Simulation summary

- P63/mmc BN(0001) on I4/mmm Ba2ZrS4(101): r²SCAN+rVV10 work of separation W_sep 0.321 J/m^2, minimum interfacial distance 3.07 Å, interfacial dipole energy -0.240 eV
- Pt(100) [Fm3̄m]/MgS(100) [Fm3̄m] interface: r²SCAN+rVV10 with HSE06 band edges (remark: this method failed a lab check: a barrier's change between two metals on one substrate) E_c − E_F at the interface 1.41 eV, E_F − E_v at the interface 2.43 eV
- Sc₆Mg₂N [Fm3̄m, cubic]: r2SCAN meta-GGA bulk modulus K 65 GPa
- BaLa–a-SiO₂ interface: r2SCAN meta-GGA (remark: a learned potential made the glass) WF_eff 2.68 eV, work function of the separated electrode 2.31 eV
- BiMgCdInO6 [R3]: HSE06 hybrid DFT calculated E_g 1.96 eV
- Zn₂GaTaN₄ [I4̄2m, tetragonal]: DD-RSH-CAM with spin-orbit coupling calculated E_g 3.85 eV
- Hf₅ZnB₈ [Pmma, orthorhombic]: r²SCAN+rVV10 work of adhesion to Cu(111) (r2SCAN+rVV10) 3.44 J/m^2, wetting ratio W_ad/2γ with Cu(111) (r²SCAN+rVV10) 0.92
- η-Hf₃N₂, partner: GaN(10-10): r²SCAN+rVV10 work of adhesion W_ad on GaN(101̄0) (r2SCAN+rVV10) 2.52 J/m^2, adhesion-to-cohesion ratio for contact with GaN(101̄0) at the r²SCAN-rVV10 level 0.50, specific interfacial energy σ with the (101̄0) face of GaN calculated using r2SCAN+rVV10 2.06 J/m^2
- a-Al₀.₅Y₀.₅O₀.₉₁N₀.₃₉ on 4H-SiC: r2SCAN meta-GGA (remark: a learned potential made the glass) density of the dielectric 4.11 g/cm3, ε_inf (insulator) 3.88
- CaS(100) [Fm3̄m] on Pb₂ZrTiO₆(110) [I4mm] [perovskite (100)]: r²SCAN+rVV10 with HSE06 band edges valence band offset (film relative to the substrate) 0.843 eV
- Hf18Mo8B3 [C2/m], partner: sapphire(0001): r2SCAN meta-GGA W_ad on α-Al2O3(0001) (r2SCAN) 2.13 J/m^2, W_adh/(2γ_film) on a sapphire(0001) substrate calculated with r²SCAN 0.41
- ZrNi₂RuBe₂ [Cmmm, orthorhombic]: r2SCAN meta-GGA volumetric mass density 7.55 g/cm3, E_compound − E_competing phases 106 meV per atom, cohesive energy of the solid 5.26 eV atom⁻¹, total density of states (TDOS) at E_F 0.39 per eV per atom
- LiGa(110) [Fd3̄m] on a MgSe₂(100) [Pa3̄] substrate: r²SCAN+rVV10 minimum interfacial distance 2.40 Å, interfacial dipole energy -0.856 eV
- interface between Gd and CdSe(0001): r²SCAN with HSE06 band edges (remark: this method failed a lab check: a barrier's change between two contacts on one III–V crystal; this method failed a lab check: a barrier's change between two nitrides or other such compounds on Si or Ge; 4f levels left out) E_c − E_F at the interface -0.0674 eV, E_F − E_v at the interface 1.48 eV
- In₀.₅₆₂₅Al₀.₀₆₂₅Ga₀.₃₇₅As/In₀.₄₃₇₅Al₀.₅₆₂₅As₀.₁₈₇₅P₀.₈₁₂₅ interface, coherently strained to (001)-oriented InP: HSE06 + SOC conduction band offset (second layer relative to the first layer) 0.601 eV, valence band offset (first layer relative to the second layer) 0.455 eV, calculated band gap E_g of the first layer 0.691 eV, calculated band gap E_g of the second layer 1.75 eV
- LaY2BiTa2O12 [P2/c]: r2SCAN meta-GGA total magnetic moment per atom 0.00 Bohr magnetons per atom